Computed values

Compound	System	Method	Ta–O bond length to the ligand's alcohol group [Å]	Ta–O(carboxyl) distance [Å]	d$_{min}$(Ta–OH) [Å]	Longest Ta–O(hydroxo) distance [Å]
aqueous [Ta(C$_{2}$H$_{2}$O$_{3}$)(OH)$_{4}$]⁻ ion	distorted octahedral, singlet, ligand bound by 1 alcohol O and 1 carboxyl O; ligand, in any protonation state: glycolate	B3LYP-D4/C-PCM with no outer waters	1.972	2.170	1.967	1.993